First-principles data

Crystal & Symmetry & System & Theory & Result \\
\hline
SbSeBr & R3m, #160 & - & r2SCAN+D3(BJ) & lowest optical phonon frequency at Γ (imaginary shown as negative) 74.38 1/cm \\
Al$_2$In$_2$PAsSb$_2$ & Fmm2, #42 & +2% axial strain along [100] at fixed cross-section & r2SCAN & lowest optical phonon frequency at Γ (imaginary shown as negative) 64.86 1/cm \\
ordered Ba$_{0.25}$Sr$_{0.75}$O & Pm-3m, #221 & under biaxial strain of +2% in the (001) plane, other dimensions fixed & optB88-vdW & lowest optical phonon frequency at Γ (imaginary shown as negative) 81.09 1/cm \\
Cs$_2$PdBr$_3$Cl & Amm2, #38 & - & r2SCAN & lowest optical phonon frequency at Γ (imaginary shown as negative) 50.92 1/cm \\
In$_7$PAs$_4$Sb$_2$ & R3m, #160 & - & r2SCAN & lowest optical phonon frequency at Γ (imaginary shown as negative) 22.87 1/cm; average κ$_L$ at 300 K 11.07 W/mK; κ$_L$ (⊥ c, 300 K) 11.86 W/mK; lattice thermal conductivity (κ$_{xx}$ + κ$_{yy}$ + κ$_{zz}$)/3 at 300 K with one isotope per element 11.10 W/mK \\
MgAs2O6 & P-31m & -2.4% uniaxial strain along [11-20] & HSE06 & lowest optical phonon frequency at Γ (imaginary shown as negative) 204.3 1/cm \\
ordered Mg$_{0.6}$Zn$_{0.4}$Te & I-4m2, #119 & - & PBEsol & lowest optical phonon frequency at Γ (imaginary shown as negative) 31.71 1/cm \\
Ca$_6$SSe$_3$Te$_2$ & C2/m, #12 & - & r2SCAN & lowest optical phonon frequency at Γ (imaginary shown as negative) 62.40 1/cm; average κ$_L$ at 300 K 4.574 W/mK; lattice thermal conductivity (κ$_{xx}$ + κ$_{yy}$ + κ$_{zz}$)/3 at 300 K with one isotope per element 4.668 W/mK \\